Simulation summary

| Formula | Case | Functional | Remark | Thermochemical threshold at 0 K [eV] |
|---|---|---|---|---|
| the gas-phase dissociative electron attachment e⁻ + CrO2HEt → Cr(O)HEt⁻ + O | - | r2SCAN-D4//ωB97X-D3(BJ) | not checked against measurements; the double hybrid and the other functionals disagree | 4.27 |
| gas-phase dissociative electron attachment e⁻ + GaMe2(O2CH) → GaMe(O2CH)⁻ + CH3 | - | r2SCAN-D4//ωB97X-D3(BJ) | not checked against measurements | 1.56 |
| gas-phase dissociative electron attachment e⁻ + InMe2(dmp) → InMe(dmp) + CH3⁻ | dmp: 3-dimethylaminopropyl | r2SCAN-D4//ωB97X-D3(BJ) | not checked against measurements | 2.64 |
| gas-phase dissociative electron attachment e⁻ + HfCpH2 → HfCpH + H⁻ | - | B2GP-PLYP-D3(BJ)//ωB97X-D3(BJ) | not checked against measurements; a ground state's spin is unsure; a structure keeps a stray imaginary mode | 2.59 |
| the gas-phase dissociative ionization e⁻ + CH2OMe → OCH3⁺ (rearranged) + CH2 + 2 e⁻ | parent molecule: methoxymethyl radical | CCSD(T)//ωB97X-D3(BJ) | not checked against measurements | 11.28 |
| BI2⁻ formation by electron attachment to gas-phase BClI2 with loss of a neutral chlorine atom | - | ωB97M-V//ωB97X-D3(BJ) | not checked against measurements | 3.10 |
| gas-phase dissociative electron attachment e⁻ + AlHMe2 → AlHMe⁻ + CH3 | - | CCSD(T)//ωB97X-D3(BJ) | not checked against measurements | 2.53 |
| gas-phase dissociative electron attachment e⁻ + BBr3(SMe2) → BBr3⁻ + Me2S | - | ωB97M-V//ωB97X-D3(BJ) | not checked against measurements | 0.03 |
| gas-phase dissociative electron attachment e⁻ + AlH2(OMe) → AlH2⁻ + OCH3 | - | ωB97M-V//ωB97X-D3(BJ) | not checked against measurements | 3.85 |
| dissociative ionization of gaseous Au(PH3) by electron impact yielding Au⁺ + PH3 + 2 e⁻ | - | PBE0-D3(BJ)//ωB97X-D3(BJ) | not checked against measurements | 10.20 |
| gas-phase dissociative electron attachment e⁻ + Si(CH2SiMe3)Cl3 → SiCl3 + CH2SiMe3⁻ | - | B2GP-PLYP-D3(BJ)//ωB97X-D3(BJ) | not checked against measurements | 3.25 |
| dissociative ionization of gaseous Se(NCO)2 by electron impact to give Se(NCO) + NCO⁺ + 2 e⁻ | - | r2SCAN-D4//ωB97X-D3(BJ) | not checked against measurements | 14.12 |